First-principles data

[RPBE] Σ5 (210)[001] symmetric tilt grain boundary in L12 Al3Sc, pulled perpendicular to the grain boundary at 0 K with the cross-sectional lattice fixed, 56 sites, minimum width 4.1 Å, boundaries spaced 13 Å (remark: not checked against measurements): Δσ_ideal/σ_ideal,bulk with the bulk reference loaded the same way in its primitive cell = -21.3 %
[DFT-PBEsol] (30-31)[1-210] symmetric tilt grain boundary in hcp Ru, pulled perpendicular to the grain boundary at 0 K with the cross-sectional lattice fixed, 60 sites, minimum width 2.7 Å, boundaries spaced 12 Å (remark: not checked against measurements; a lower structure of the boundary may exist; the cell's two boundaries interact): Δσ_ideal/σ_ideal,bulk with the bulk reference loaded the same way in its primitive cell = -36.4 %